Calculated properties

monoclinic PdPt3Ge2Si2 (space group Cc) by PET-OMAD-S (machine-learned potential) -> shear modulus (Hill average) 59.09 GPa, Young's modulus (Hill average) 158.5 GPa, highest zone-centre vibration of the computed cell 391.5 cm⁻¹, energy of mixing from Pd2GeSi and Pt2GeSi in the Pmn21 structure -10.13 meV/atom
orthorhombic BN (space group Fmm2), neutral N-site vacancy (VN), 24-atom cell, N-rich by rev-vdW-DF2 -> defect formation energy 7.9 eV
rhombohedral AuCuSn2 (space group R3) by PET-MAD-S 1.6 (machine-learned potential) -> energy of formation -0.1 eV per atom
tetragonal MgSn3O4 (space group I4mm), 2D sheet, 1 layer by PBE0@PBE (remark: doubtful) -> electron affinity 2.2 eV
InAlS3 (space group R3c), (11-20) surface, 9.5 Å film by DFT (PBEsol) -> ionization potential 6.2 eV
Sb3GaSe4Te2, 2D sheet by HSE06 hybrid DFT (remark: doubtful) -> ionization potential 5.5 eV
MgZnBr3Cl (space group P-1) by DFT-LDA -> mean electron mass 0.33 electron masses
hcp Ni (space group P63/mmc), neutral O interstitial (O_{i}), 36-atom cell by DFT (PBE) -> largest shift of a host atom 0.145 Å
orthorhombic AlIn2As3 (space group Cmc21) by PET-OMat-S (machine-learned potential) -> energy of mixing from InAs and AlAs in the P3m1 structure 2.764 meV/atom
trigonal WMo3N4 (space group P-3m1), neutral W antisite on the Mo site (WMo) (site 1 of 2), 32-atom cell by DFT-LDA -> mean outward shift of the defect site's first shell of neighbours -0.012 Å, largest shift of a host atom 0.013 Å
monoclinic HfPtS2Se2 (space group Pm), 2D sheet, 1 layer by rev-vdW-DF2 -> mean electron mass 0.42 electron masses
tetragonal HfZrN2 (space group P4/mmm), C incorporated on the N sublattice (CN) (next to 2 Hf and 4 Zr), under +1% of biaxial strain in the (001) plane, 1 in 16 by DFT (PBEsol) -> lattice constant a 3.232 Å, lattice constant c 4.521 Å, mean distance from the doped site to its 6 nearest neighbours 2.264 Å, change in volume per atom 0.308 %
Fe2PtNi (space group Cmmm), Co substituting for Ni, 25% Co by DFT (PBE) -> density of states within about 0.4 eV of the Fermi level 0.842 states/eV per atom, spin polarisation near the Fermi level -47.92 %, net spin moment of the cell 26.55 μB, largest spin moment on one atom 2.734 μB
rhombohedral AgGaSbCl (space group R3m), (11-20) surface plane, 6.5 Å film by HSE06+D3(BJ) -> ionization potential 5.7 eV
monoclinic Bi3SbTe6 (space group Pm), 2D sheet, 1 layer by PBE+D3(BJ) -> ionization potential 5.2 eV
monoclinic BiSb3S2Te4 (space group Cm) by DFT (PBE) -> hole mass (harmonic mean over directions) 0.293 m_e